harmonic transition-state theory on RPBE//rev-vdW-DF2 run on the reaction cyclo[CCCH2CH2CH(O)CH]* → CCH2CH2CH(O)CHC* on W(110) finished: 200 °C forward rate constant, log10(k/s⁻¹) = 4.1, 300 °C forward rate constant, log10(k/s⁻¹) = 5.7, 400 °C forward rate constant, log10(k/s⁻¹) = 6.8, log₁₀ of the backward rate constant k_b (s⁻¹) at 300 °C = 2.7
r2SCAN ΔSCF on r2SCAN+rVV10 geometries run on Ir(111), with a quarter layer of O in fcc hollows (2×2), C atom (bonded to H and 2 C, and to O of the surface) of intact adsorbed benzene, coverage 0.98 per nm² (remark: not checked against measurements; a bond of the surface opens) finished: core-level C 1s binding-energy shift (relative to C bonded to H and 2 C in gaseous C6H6, after adding the adsorbate-free surface's work function) = 0.78 eV, initial-state part of the C 1s shift (relative to C bonded to H and 2 C in gaseous C6H6, after adding the adsorbate-free surface's work function) = 2.91 eV, final-state (screening) part of the C 1s shift (relative to C bonded to H and 2 C in gaseous C6H6, after adding the adsorbate-free surface's work function) = -2.13 eV
PBE0-D3(BJ)//ωB97X-D3(BJ) run on electron-impact fragmentation of TaClBr4 gas into the cation TaClBr3⁺ and the atomic anion Br⁻ (remark: not checked against measurements) finished: 0 K thermochemical limit for the reaction = 6.58 eV
ωB97M-V//ωB97X-D3(BJ) run on the gas-phase dissociative ionization e⁻ + Fe(CO)3(OH2) → Fe(CO)3⁺ + H2O + 2 e⁻ (remark: not checked against measurements) finished: 0 K thermochemical limit for the reaction = 7.38 eV
rev-vdW-DF2 run on reaction CoCp(CO)2* + O* → Co(cyclo[CCHCHCHCH])(CO)2* + OH* on Co(0001) (remark: this method puts whole depositions too far uphill) finished: reaction energy at infinite separation of the adsorbed species = 0.22 eV
hybrid DFT (HSE06) run on alpha-quartz SiO2 (P3221), Ag on Si's site, charge -2, spin 1/2, about C2 symmetry, nucleus: O with 2 Si at 1.59 to 1.64 Å, 4.67 Å from the atom with the most spin, mean of 2 alike finished: ¹⁷O isotropic hyperfine coupling constant = -3.30 MHz, axial component of the ¹⁷O hyperfine tensor, (A∥ − A_iso)/2 = -0.54 MHz, C_Q(¹⁷O) = -5.27 MHz, EFG asymmetry parameter η = 0.24, net spin within the atom's Voronoi cell = 0.003 electrons, N_p↑ − N_p↓ in the atom's PAW sphere = 0.002 electrons
DFT (r2SCAN) run on CrB4 (No. 71), r2SCAN-relaxed structure, a < b < c (remark: the lattice has imaginary phonons at 295 K in one or more functionals) finished: resistivity–mean free path product for transport along a, constant-λ approximation = 97.2 ×10⁻¹⁶ Ω m², b-axis ρ₀λ figure of merit in the constant-mean-free-path approximation = 25.8 ×10⁻¹⁶ Ω m², ρ₀λ product along c (constant mean free path approximation) = 32.1 ×10⁻¹⁶ Ω m², constant-mean-free-path ρλ (harmonic mean over the three principal axes) = 37.4 ×10⁻¹⁶ Ω m²
transition-state theory on optB88-vdW//r2SCAN+rVV10 (no better than guessing on published processes) run on bare Mo(110) versus amorphous Si3N4 with 4.3 NH2 and 4.3 NH per nm², initial uptake of bis(tert-butylimido)bis(dimethylamido)molybdenum after the inhibitor (dimethylamino)trimethylsilane (100 Pa; a layer with a one-molecule gap in each cell wherever it stays), precursor at 10 Pa (remark: r2SCAN+rVV10 missed its lab check on sticking probabilities; first steps on ideal surfaces, not a film's selectivity; one patch of a glass that a learned potential made; the slab has a lower form; this approach missed its lab check on selectivity; uptake on Mo(110) may be too high) finished: log10 of the ratio of the uptake rate on Mo(110) to that on Si3N4 at 150 °C = 2.8, log10 of the ratio of the uptake rate on Mo(110) to that on Si3N4 at 250 °C = 4.0, log10 of the ratio of the uptake rate on Mo(110) to that on Si3N4 at 350 °C = 4.8
r2SCAN+rVV10 run on K adatom on free-standing graphene with a F-passivated six-atom pore (one ring missing), one F on each of the 6 rim atoms, activated state for permeation through the membrane finished: deformation energy, E_def, of the 2D sheet = 1.98 eV
harmonic transition-state theory on rev-vdW-DF2 run on dissociation of adsorbed CH3NCH into CH2NCH* and H* on Si-terminated NiSi2(111) (remark: this method missed its lab check on barriers; the surface itself rearranges) finished: log10 of the reverse rate coefficient in s⁻¹ per surface site at 300 °C, for unit coverages of the reacting species = 6.9
HSE06 on r2SCAN+rVV10 geometries run on Y-substituted Pbca ZrO2 (antipolar orthorhombic), Y/(all cations) = 6.25%, compensating O vacancy site fraction = 1.56%, polar-phase (111) in-plane lattice, ε_∥ = -3%, this phase in its lowest-energy epitaxial orientation, single quasirandom Zr30Y2O63 supercell (remark: not checked against measurements) finished: energy above the polar Pca2_1 film = -2.5 meV per formula unit
hybrid DFT (HSE06) run on β-Si3N4 (P63/m), Fe on Si's site, charge 0, spin 2, about Cs symmetry, nucleus: Fe with 4 N at 1.81 to 1.86 Å, part of the defect and with the most spin (remark: transition-metal guests' couplings missed their lab check; the ground state is unsure; the orbital term is left out, and may be large) finished: A_iso(⁵⁷Fe) = -14.0 MHz, axial component T of the ⁵⁷Fe hyperfine tensor (A∥ = a_iso + 2T) = -3.58 MHz
HSE06 ΔSCF on r2SCAN+rVV10 geometries run on amorphous Al2O3 with 7.2 F per nm², Cl atom (bonded to Zr, and to Al of the surface) of intact adsorbed ZrCl4, coverage 0.90 per nm² (remark: not checked against measurements; one small patch, and a learned potential made the glass; the surface is metastable, as it has a lower form; a bond of the surface opens) finished: Cl 2p3/2 XPS chemical shift referenced to the Cl atom bonded to Zr in the free ZrCl4 molecule = -0.41 eV
optB88-vdW//rev-vdW-DF2 run on reaction OH* → H* + O* on Si-terminated tetragonal MoSi2(112) precovered with 7.3 O per nm², A = 1.24 nm² (remark: not checked against measurements; the surface itself rearranges; the layer rearranges into a lower form than its reference; the layer has a lower arrangement that the search missed; may include a further rebuilding of the surface) finished: reaction energy at infinite separation of the adsorbed species = -1.20 eV
r2SCAN+rVV10 on rev-vdW-DF2 geometries run on unmodified copper (111), ordered monolayer of the amine C8H19N (R-NH2 → RNH2*, R = octyl) (remark: not checked against measurements; a small difference, which magnifies errors) finished: ΔE_rxn per additional molecule for a coverage change from 3.64 to 4.55 nm⁻² (exothermic if negative) = -0.9 eV
HSE06 on r2SCAN geometries run on GaAs (space group F-43m) doped with 6.9×10²⁰ cm⁻³ Sn occupying 3.12% of the Ga sublattice, periodically repeated neutral dopants, lattice constants fixed at the undoped r2SCAN values, no SOC (remark: not checked against measurements) finished: band velocity at the Fermi surface normalized to the undoped band's (corrected for the dopant array's band folding) = 0.97, unfolded spectral weight at the Fermi wave vector k_F = 79 %, Sn-projected weight of the band at E_F = 11 %, projection of the pristine host band onto the atom the dopant replaces, at the Fermi surface = 1.9 %
harmonic transition-state theory on optB88-vdW//rev-vdW-DF2 run on N2H4* → 2 NH2* on acac-precovered Rh(111) (1.3 acac/nm²), 1.57 nm² cell, acac: acetylacetonate (remark: the same calculation in rev-vdW-DF2 missed its lab check on clean surfaces' barriers; any barrier to entering the layer is left out) finished: log10 of the reactive sticking probability at 300 °C, assuming no blocking by the layer = 0.0
optB88-vdW//rev-vdW-DF2 run on SiN(a) → N(a) + Si(a) on the CoSi2(111) surface terminated by Si (remark: the same calculation in rev-vdW-DF2 missed its lab check; the surface itself rearranges) finished: forward activation barrier from the adsorbed reactant = 1.28 eV
DFT (PBEsol) run on rutile TiO2 with 2 Sc for Ti and 1 O vacancy in 8 formula units, lowest arrangement found, (110) film clamped to the lattice of RuO2, space group Imm2, the ideal rutile cell's axes a ≤ b (remark: the same calculation in PBEsol on the r2SCAN+rVV10 structure missed its lab check; for one orientation of the dopants) finished: electronic dielectric constant along a = 5.62, b-axis optical permittivity = 5.62, high-frequency dielectric constant along c = 6.24
DFT (r2SCAN) run on K2Ni12As7 (No. 174), structure optimized with r2SCAN finished: mean Fermi velocity v_F = 2.65 ×10⁵ m/s
HSE06 on r2SCAN geometries run on InP (P63mc), I3 (T2) stacking fault on (0001), repeated every 55 Å finished: calculated band gap of the perfect crystal = 1.416 eV
DFT (r2SCAN) run on OsAl (No. 221), H interstitial, energetically preferred site, H with 2 Os and 2 Al neighbors finished: H vibrational energy ħω (lowest of three modes, frozen host lattice) = 126 meV, second-lowest of the three local vibrational mode energies of H (host atoms fixed) = 141 meV, vibrational quantum hν of H in a rigid host (stiffest of three modes) = 235 meV
LAK ΔSCF on r2SCAN geometries run on amorphous InGaZnO_x (In/Ga/Zn molar ratio 1/1/4), O atom (neighbours Ga at 1.89 Å (which has 4 O), Zn at 2.03 Å (4 O), Ga at 2.15 Å (5 O), In at 2.17 Å (5 O)), pristine, quenched model 3 (remark: not checked against measurements; a learned potential made the glass) finished: O 1s core-level binding energy shift relative to the O average in the defect-free film = 0.18 eV
DFT (PBEsol) run on Mo4 cluster on Ti(0001), no reaction with the surface (remark: the same calculation in r2SCAN+rVV10 missed its lab check; includes a change of the slab's own moment; rests on an intact structure that is metastable against reacting with the surface; the program warned about an electronic state; the slab's magnetism may be an artefact) finished: energy of the heaped or upright form less the flat-lying form = 1.38 eV
PBEsol ΔSCF on r2SCAN+rVV10 geometries run on O(2×1)/Mo(110) with threefold-hollow adsorption at θ_O = 0.5, As atom (bonded to 3 H, and to Mo of the surface) of intact adsorbed AsH3, adsorbed at an areal density of 0.89/nm² (remark: its lab check passed, but had no case like this; its calibration, in a metal, may not carry over; at best metastable, as a reacted form is lower) finished: As 3d5/2 binding energy (referenced to the Fermi level, calibrated to one measured line) = 42.52 eV
HSE06 (relaxed in HSE06) run on O interstitial in 10:1:1 (In:Ga:Zn) amorphous In-Ga-Zn oxide, O_a–O_b peroxo species when q = 0, r(O_a–Zn) = 2.10 Å, r(O_a–In) = 2.28 Å, r(O_b–In) = 2.18, 2.19, 2.37 Å (remark: a learned potential made the glass; not checked against measurements, and a related check on crystals missed; one site in one model; includes a lasting rearrangement of the glass) finished: (0/-) level's depth below the conduction band minimum = 0.04 eV, (-/2-) level's depth below the conduction band minimum = 0.92 eV, (0/2-) level relative to the valence band maximum = 1.70 eV, (0/-) level relative to the valence band maximum = 2.13 eV, (-/2-) level relative to the valence band maximum = 1.26 eV
LDA on r2SCAN+rVV10 geometries run on Si_Hf defect at the head-to-tail 90° (011) domain wall in Pca21 Hf0.5Zr0.5O2, a twin that exchanges b and c, by the operation (a,c,b), cations ordered in planes that alternate along a, charge 0, defect at (0, 0, 0) of the non-polar parent's cell, one defect per 75 Å² of wall, wall moving with oxygen staying in its cation tetrahedron (remark: not checked against measurements) finished: barrier to domain-wall motion in the defect-free reference, same wall area = 0.088 eV
binary-encounter-Bethe (BEB) theory on Hartree-Fock orbitals with an ωB97M-V threshold run on gaseous SnMe2Et, name: ethyldimethyltin (remark: not checked against measurements) finished: total ionisation cross section σ_ion for 50 eV electrons = 15.5 Å², total ionisation cross section σ_ion for 70 eV electrons = 16.0 Å², total ionisation cross section σ_ion for 100 eV electrons = 15.2 Å², total ionisation cross section σ_ion for 200 eV electrons = 11.6 Å², total ionisation cross section σ_ion for 500 eV electrons = 6.62 Å², total ionisation cross section σ_ion for 1000 eV electrons = 3.97 Å²
PBEsol on r2SCAN+rVV10 geometries run on free-standing (010) slab of monoclinic (P21/c) Hf0.5Zr0.5O2 with 7 cation layers, clean surfaces, Hf and Zr occupying alternate lattice planes (remark: not checked against measurements) finished: E_surf (mean of both faces) = 1.42 J/m^2, energy with respect to the bulk monoclinic (P21/c) phase = 337.0 meV per cation, absolute value of the vacuum-level discontinuity across the film = 0.02 eV
r2SCAN-D4//ωB97X-D3(BJ) run on gas-phase ion-pair formation e⁻ + Htriaz → (CH3)2CHNNNH⁻ + iPr⁺ + e⁻, parent molecule: 1,3-diisopropyltriazene (remark: not checked against measurements) finished: 0 K thermochemical limit for the reaction = 8.53 eV
transition-state theory on optB88-vdW//r2SCAN+rVV10 (no better than guessing on published processes) run on clean Ru(0001) vs. amorphous SiO2 with 4.1 OH/nm², initial uptake of tricarbonyl(2,3-dimethylbutadiene)ruthenium after the inhibitor bis(dimethylamino)dimethylsilane (100 Pa; a full layer wherever it stays), precursor pressure at the surface 10 Pa (remark: r2SCAN+rVV10 missed its lab check on sticking probabilities; first steps on ideal surfaces, not a film's selectivity; one patch of a glass that a learned potential made; the slab has a lower form; this approach missed its lab check on selectivity; uptake on Ru(0001) may be too high; uptake on SiO2 may be too high) finished: log10 of the ratio of the uptake rate on Ru(0001) to that on SiO2 at 150 °C = 3.9, log10 of the ratio of the uptake rate on Ru(0001) to that on SiO2 at 250 °C = 3.3, log10 of the ratio of the uptake rate on Ru(0001) to that on SiO2 at 350 °C = 2.9
LAK + Boltzmann transport with a constant mean free path run on Sr2N (No. 166), structure optimized with r2SCAN (remark: the same calculation in r2SCAN missed its lab check; without dispersion, so weakly bound layers or chains may lie too far apart; so anisotropic that a polycrystal's value can lie far from the mean) finished: effective carrier density derived from the magnitude of the averaged Hall coefficient at 295 K = 1.57 ×10²² cm⁻³, Hall mobility per nm of mean free path at 295 K = 1.06 cm²/(V s)